Simulation summary

* amorphous InGaZnO4 (cooled at 3 K/ps), Ga atom (neighbours O at 1.84, 1.85, 1.88 and 1.89 Å; nearest metal Zn at 2.98 Å; 3.36 Å from the defect) at interstitial H (charge +1; as a hydroxyl; nearest metals Zn at 2.3 Å, In at 2.7 Å, In at 2.7 Å, In at 2.8 Å and Zn at 3.0 Å): LAK ΔSCF on r²SCAN geometries (remark: not checked against measurements; a learned potential made the glass; without the cell's charged background, about 0.2 eV higher per unit of positive charge) gallium 2p core-level binding energy minus its mean value in the film without defects -0.02 eV
* indium gallium oxide (amorphous, 1 In per 2 Ga), Ga atom (neighbours O at 1.84, 1.85, 1.86 and 1.88 Å; nearest metal Ga at 2.87 Å; 2.15 Å from the defect) at an O vacancy (charge +2; the missing O was bonded to 4 Ga; nearest metals Ga at 2.1 Å, Ga at 2.1 Å, Ga at 2.1 Å, Ga at 2.2 Å and Ga at 3.3 Å): LAK ΔSCF on r²SCAN geometries (remark: not checked against measurements; a learned potential made the glass; without the cell's charged background, about 0.2 eV higher per unit of positive charge) gallium 2p core-level binding energy minus its mean value in the film without defects 0.67 eV
* gallium zinc oxide (amorphous, 5 Ga per 1 Zn), Ga atom (with a share of the trapped electrons; neighbours O at 1.84, 1.87 and 1.87 Å; nearest metal Ga at 2.44 Å; 1.49 Å from the defect) at an O vacancy (charge 0; the missing O was bonded to 3 Ga; nearest metals Ga at 1.5 Å, Ga at 1.6 Å, Ga at 2.2 Å, Ga at 3.4 Å and Ga at 3.7 Å): HSE06 ΔSCF on r²SCAN geometries (remark: not checked against measurements; a learned potential made the glass) gallium 2p core-level binding energy minus its mean value in the film without defects -0.45 eV
* β-Ga2O3 (C2/m), Na on Ga's site, charge -2, on the Ga site with 6 O at 1.94 to 2.07 Å, atom: Ga with 6 O at 1.87 to 2.13 Å, 3.0 Å from the defect: HSE06 ΔSCF on r²SCAN geometries (remark: such values missed their lab check, which had only other elements) Ga 2p XPS chemical shift vs. the equivalent site in the defect-free crystal -0.98 eV, Ga 2p core-level shift with respect to the site-averaged pristine bulk value -1.02 eV
* indium gallium oxide (amorphous, 1 In per 5 Ga), Ga atom (neighbours O at 1.89, 1.90, 1.93 and 2.20 Å; H at 1.55 Å; nearest metal Ga at 2.69 Å; 1.55 Å from the defect) at an O vacancy holding one H (charge -1; as H on metal; the missing O was bonded to 3 Ga; nearest metals Ga at 2.1 Å, Ga at 2.2 Å, Ga at 2.3 Å, Ga at 3.1 Å and Ga at 3.7 Å): LAK ΔSCF on r²SCAN geometries (remark: not checked against measurements; a learned potential made the glass; metals trap two of the electrons, and in HSE06 such forms are almost never as stable as charge +1; includes a lasting rearrangement of the glass; without the cell's charged background, about 0.2 eV higher per unit of positive charge) gallium 2p core-level binding energy minus its mean value in the film without defects -0.17 eV
* Al2O3/cation-terminated In0.5Ga0.5As(001), Ga atom (bonded to 3 As at 2.38 to 2.45 Å; 3.1 Å from the defect's centre; 3.1 Å into the In0.5Ga0.5As from the interface) at an As vacancy (charge +1; 4.8 Å into the In0.5Ga0.5As from the interface) in a stack: HSE06 ΔSCF (remark: atoms' shifts narrowly missed their lab check; one small model of the interface; the alloy is an ordered stand-in) E_B(Ga 2p) − ⟨E_B⟩(Ga 2p inside defect-free In0.5Ga0.5As) 0.69 eV
* gallium zinc oxide (amorphous, 1 Ga per 1 Zn), Ga atom (with a share of the trapped electrons; neighbours O at 1.83, 1.85 and 1.92 Å; nearest metal Zn at 2.51 Å; 1.6 Å from the defect) at an O vacancy holding one H (charge -1; as H on metal; the missing O was bonded to 2 Ga and 2 Zn; nearest metals Ga at 1.5 Å, Ga at 1.6 Å, Zn at 1.9 Å, Zn at 2.4 Å and Zn at 2.9 Å): r²SCAN ΔSCF (remark: not checked against measurements; a learned potential made the glass; metals trap two of the electrons, and in HSE06 such forms are almost never as stable as charge +1; without the cell's charged background, about 0.2 eV higher per unit of positive charge) gallium 2p core-level binding energy minus its mean value in the film without defects -0.37 eV
* amorphous In-Ga oxide (In:Ga = 2:1), Ga atom (neighbours O at 1.77, 1.83, 1.87 and 1.91 Å; nearest metal In at 2.65 Å; 2.71 Å from the defect) at an O vacancy (charge +2; the missing O was bonded to 2 In and 2 Ga; nearest metals Ga at 2.2 Å, In at 2.6 Å, In at 2.7 Å, Ga at 2.7 Å and Ga at 3.4 Å): LAK ΔSCF on r²SCAN geometries (remark: not checked against measurements; a learned potential made the glass; without the cell's charged background, about 0.2 eV higher per unit of positive charge) gallium 2p core-level binding energy minus its mean value in the film without defects 0.25 eV
* amorphous In-Ga-Zn oxide (In:Ga:Zn = 1:3:2), Ga atom (with a share of the trapped electrons; neighbours O at 1.90, 1.92 and 1.93 Å; nearest metal Ga at 2.57 Å; 1.55 Å from the defect) at an O vacancy (charge 0; the missing O was bonded to 2 Ga and 1 Zn; nearest metals Ga at 1.5 Å, Ga at 1.8 Å, Zn at 2.7 Å, Ga at 3.4 Å and Zn at 3.5 Å): r²SCAN ΔSCF (remark: not checked against measurements; a learned potential made the glass) gallium 2p core-level binding energy minus its mean value in the film without defects -0.27 eV
* amorphous mixed oxide of indium, gallium and zinc in the atomic proportions 2:3:1, Ga atom (neighbours O at 1.87, 1.90, 1.93 and 1.97 Å; H at 1.69 Å; nearest metal Ga at 2.91 Å; 1.69 Å from the defect) at an O vacancy holding one H (charge +1; as H on metal; the missing O was bonded to 1 In and 2 Ga; nearest metals Ga at 2.0 Å, In at 2.0 Å, Ga at 2.4 Å, Ga at 3.5 Å and Zn at 3.5 Å): LAK ΔSCF on r²SCAN geometries (remark: not checked against measurements; a learned potential made the glass; without the cell's charged background, about 0.2 eV higher per unit of positive charge) gallium 2p core-level binding energy minus its mean value in the film without defects -0.23 eV
* amorphous In-Ga oxide (In:Ga = 3:1), Ga atom (with a share of the trapped electrons; neighbours O at 1.86, 1.89 and 1.90 Å; nearest metal In at 2.59 Å; 2.46 Å from the defect) at interstitial H (charge -1; as a hydroxyl; nearest metals Ga at 2.5 Å, In at 2.6 Å, In at 2.9 Å, Ga at 3.0 Å and In at 3.1 Å): r²SCAN ΔSCF (remark: not checked against measurements; a learned potential made the glass; metals trap two of the electrons, and in HSE06 such forms are almost never as stable as charge +1; without the cell's charged background, about 0.2 eV higher per unit of positive charge) gallium 2p core-level binding energy minus its mean value in the film without defects -0.16 eV
* gallium(III) arsenide, substitutional Sn impurity at the Ga site, charge +1, atom: Ga with 4 As at 2.44 to 2.47 Å, 4.1 Å from the defect: PBEsol ΔSCF on r²SCAN geometries (remark: such values missed their lab check, which had only other elements; one k-point can split like atoms by about 0.3 eV) Ga 2p core-level shift (CLS) referenced to the ideal bulk crystal 0.25 eV
* amorphous In-Ga-Zn oxide (In:Ga:Zn = 2:1:1), Ga atom (with a share of the trapped electrons; neighbours O at 1.84, 1.98 and 2.01 Å; nearest metal Zn at 2.45 Å; 1.68 Å from the defect) at an O vacancy (charge 0; the missing O was bonded to 1 In, 1 Ga and 1 Zn; nearest metals Zn at 1.5 Å, Ga at 1.7 Å, In at 2.1 Å, Ga at 2.9 Å and Zn at 3.5 Å): HSE06 ΔSCF on r²SCAN geometries (remark: not checked against measurements; a learned potential made the glass) gallium 2p core-level binding energy minus its mean value in the film without defects -0.21 eV
* amorphous mixed oxide of indium, gallium and zinc in the atomic proportions 1:2:1, Ga atom (neighbours O at 1.88, 1.93, 1.96 and 2.02 Å; H at 1.60 Å; nearest metal Ga at 2.80 Å; 1.6 Å from the defect) at an O vacancy holding one H (charge -1; as H on metal; the missing O was bonded to 1 In and 2 Ga; nearest metals In at 1.6 Å, Ga at 1.7 Å, Ga at 2.0 Å, Zn at 3.4 Å and In at 3.8 Å): r²SCAN ΔSCF (remark: not checked against measurements; a learned potential made the glass; metals trap two of the electrons, and in HSE06 such forms are almost never as stable as charge +1; without the cell's charged background, about 0.2 eV higher per unit of positive charge) gallium 2p core-level binding energy minus its mean value in the film without defects -0.43 eV
* amorphous In-Ga-Zn oxide (In:Ga:Zn = 1:1:4), Ga atom (with a share of the trapped electrons; neighbours O at 1.83, 1.90 and 1.95 Å; nearest metal Zn at 2.44 Å; 2.75 Å from the defect) at an O vacancy holding one H (charge -1; as H on metal; the missing O was bonded to 2 Ga and 1 Zn; nearest metals Ga at 1.8 Å, Zn at 1.9 Å, Ga at 2.7 Å, Ga at 3.1 Å and Ga at 3.4 Å): HSE06 ΔSCF on r²SCAN geometries (remark: not checked against measurements; a learned potential made the glass; it may ionize in a larger cell; metals trap two of the electrons, and in HSE06 such forms are almost never as stable as charge +1; without the cell's charged background, about 0.2 eV higher per unit of positive charge) gallium 2p core-level binding energy minus its mean value in the film without defects -1.14 eV
* amorphous In-Ga-Zn oxide (In:Ga:Zn = 1:4:1), Ga atom (neighbours O at 1.81, 1.83, 1.83 and 1.87 Å; nearest metal Ga at 2.89 Å), defect-free, quenched sample 1: r²SCAN ΔSCF (remark: not checked against measurements; a learned potential made the glass) gallium 2p core-level binding energy minus its mean value in the film without defects -0.01 eV
* indium gallium oxide (amorphous, 1 In per 1 Ga), Ga atom (neighbours O at 1.90, 1.92, 1.94 and 1.97 Å; H at 1.68 Å; nearest metal Ga at 3.11 Å; 1.68 Å from the defect) at an O vacancy holding two H (charge 0; as two H on metals; the missing O was bonded to 1 In and 2 Ga; nearest metals Ga at 1.8 Å, In at 2.1 Å, Ga at 2.9 Å, Ga at 3.0 Å and Ga at 3.3 Å): LAK ΔSCF on r²SCAN geometries (remark: not checked against measurements; a learned potential made the glass; includes a lasting rearrangement of the glass) gallium 2p core-level binding energy minus its mean value in the film without defects -0.41 eV
* epitaxial Al0.25Ga0.75N constrained to the in-plane lattice of its GaN(0001) substrate, Ga atom (bonded to 4 N at 1.95 to 1.96 Å; 3.4 Å from the defect's centre; 4.2 Å into the Al0.25Ga0.75N from the interface at the Ga face (0001) of GaN) at interstitial H (charge +1; 5.4 Å into the Al0.25Ga0.75N from the interface at the Ga face (0001) of GaN) in a stack: PBEsol ΔSCF on HSE06 geometries (remark: atoms' shifts narrowly missed their lab check; one small model of the interface; the alloy is an ordered stand-in) ΔBE (Ga 2p, same atom, with defect minus without) 0.32 eV, initial-state Ga 2p binding energy shift relative to the same atom in the defect-free structure 0.32 eV, final-state contribution to the Ga 2p core-level shift relative to the same atom without the defect 0.00 eV
* CuAu-I ordered InGaAs2 (P-4m2), H–vacancy defect pair (H_i–V_As), In and Ga in alternate (001) planes (the real alloy is mostly random), charge 0, atom: Ga with 1 H at 1.57 Å and 3 As at 2.46 Å, 1.6 Å from the defect: HSE06 ΔSCF on r²SCAN geometries (remark: such values missed their lab check, which had only other elements; one k-point can split like atoms by about 0.3 eV) Ga 2p core-level shift (CLS) referenced to the ideal bulk crystal -0.41 eV
* amorphous mixed oxide of indium, gallium and zinc in the atomic proportions 3:1:1, Ga atom (neighbours O at 1.80, 1.84, 1.88 and 1.88 Å; nearest metal Zn at 2.83 Å; 2.07 Å from the defect) at an O vacancy (charge +2; the missing O was bonded to 3 In and 1 Ga; nearest metals Ga at 2.1 Å, In at 2.5 Å, In at 2.5 Å, In at 2.7 Å and In at 3.3 Å): HSE06 ΔSCF on r²SCAN geometries (remark: not checked against measurements; a learned potential made the glass; without the cell's charged background, about 0.2 eV higher per unit of positive charge) gallium 2p core-level binding energy minus its mean value in the film without defects 0.37 eV
* gallium(III) nitride, F–As defect pair (F_N–As_N), charge 0, atom: Ga with 2 N at 1.98 to 1.99 Å, 1 As at 2.33 Å, 1 Ga at 2.48 Å and 1 F at 2.57 Å, 2.3 Å from the defect: HSE06 ΔSCF on r²SCAN geometries (remark: such values missed their lab check, which had only other elements) Ga 2p core-level shift (CLS) referenced to the ideal bulk crystal -0.67 eV
* amorphous In3GaZn2O8 capped with amorphous HfO2, Ga atom (bonded to 3 O at 1.85 to 1.98 Å and 1 Zn at 2.48 Å; 5.2 Å from the defect's centre; 1.1 Å into the amorphous In3GaZn2O8 from the interface) at an O vacancy with added H (charge +1; 0.4 Å into the amorphous HfO2 from the interface) in a stack: PBEsol ΔSCF on HSE06 geometries (remark: atoms' shifts narrowly missed their lab check; one small model of the interface; atoms move off their sites; the passivant doesn't stay bonded at the defect) ΔBE(Ga 2p) vs. the interior mean of defect-free amorphous In3GaZn2O8 -0.09 eV, Ga 2p binding energy shift due to initial-state effects, relative to the line averaged over the interior of the amorphous In3GaZn2O8 before the defect is introduced 0.48 eV, final-state shift ΔE_FS(Ga 2p) vs. the mean line inside a-In3GaZn2O8 without the defect -0.57 eV
* amorphous mixed oxide of indium, gallium and zinc in the atomic proportions 2:1:2, Ga atom (neighbours O at 1.84, 1.91, 2.07 and 2.20 Å; H at 1.68 Å; nearest metal Zn at 2.91 Å; 1.68 Å from the defect) at an O vacancy holding one H (charge +1; as H on metal; the missing O was bonded to 1 In, 1 Ga and 1 Zn; nearest metals Ga at 1.8 Å, Zn at 1.9 Å, In at 2.2 Å, In at 3.5 Å and Ga at 3.5 Å): r²SCAN ΔSCF (remark: not checked against measurements; a learned potential made the glass; without the cell's charged background, about 0.2 eV higher per unit of positive charge) gallium 2p core-level binding energy minus its mean value in the film without defects 0.28 eV
* gallium zinc oxide (amorphous, 1 Ga per 2 Zn), Ga atom (with a share of the trapped electrons; neighbours O at 1.82, 1.96 and 1.97 Å; nearest metal Ga at 2.42 Å; 1.64 Å from the defect) at an O vacancy (charge 0; the missing O was bonded to 2 Ga and 2 Zn; nearest metals Ga at 1.6 Å, Ga at 1.7 Å, Zn at 2.6 Å, Zn at 2.8 Å and Zn at 3.3 Å): HSE06 ΔSCF on r²SCAN geometries (remark: not checked against measurements; a learned potential made the glass; includes a lasting rearrangement of the glass) gallium 2p core-level binding energy minus its mean value in the film without defects -0.18 eV